Calculations on ZrTa2Tc2Os (Cmmm) with PBEsol yield an electron-phonon resistivity ρe-ph at room temperature in the lowest-resistivity direction (SOC included) of 4.48 μΩ·cm, an electrical resistivity anisotropy ratio (max/min) including spin-orbit coupling of 1.49, a Ziman electron-phonon resistivity at 77 K with SOC of 0.64 μΩ·cm, a phonon-limited temperature coefficient of resistivity α (300 K, SOC included) of 0.374 % per K, an electron transport lifetime τtr at room temperature (Drude model, SOC included) of 37.7 fs and a PBEsol+SOC intraband plasma frequency of 5.06 eV.